First-principles data

the gas-phase dissociative electron attachment e⁻ + V(O)Et3 → V(O)Et2 + C2H5⁻ by r2SCAN-D4//ωB97X-D3(BJ) (remark: not checked against measurements) → minimum energy thermochemically required for the reaction at 0 K 2.52 eV